Calculated properties

transition-state theory on ωB97M-V//r²SCAN+rVV10 predicts that the reaction Hf(NMe2)4 → HfC8H24N4(H)* (in which the surface's O-H bond parts, with what it took from the surface in brackets; Hf(NMe2)4 = tetrakis(dimethylamido)hafnium) at a full inhibitor layer of phenylphosphonic acid (bound by PhPO3H2 + OH* → PC6H5O3* + H* + H2O; 3.3 per nm²) on amorphous HfO2 with 6.7 OH/nm² (in-plane cell area 1.19 nm², pressure of the gas 10 Pa) (remark: not checked against measurements; one patch of a glass that a learned potential made; with estimated vibrations) has a log10 k_fwd (k_fwd in s⁻¹, adsorbed reactant) at 250 °C of -2.3.